1. Fe6CoPt2Ni in P4mm, at 2.5 GPa: TM net magnetic moment μ 1.99 Bohr magnetons per atom
2. tetragonal MgAu2CoC in P4/mmm, No. 123, constrained to the MgRh2CoC lattice: hybrid DFT (HSE06) net magnetic moment μ 0.35 Bohr magnetons per atom